First-principles data

C1 Ta1 V2 (#63) by r²SCAN => atomic volume 11.8 Å³/atom
Hf1 Mn3 (#156) by r²SCAN => minimum site-exchange energy of two unlike atoms -0.30 eV
Al2 Pt5 Zn1 (#65) by r²SCAN => formation energy -0.83 eV/atom
Cd2ZnS3 (Imm2) by r2SCAN+rVV10 (remark: no self-trapped carrier was found) => energy gain upon hole self-trapping 0.00 eV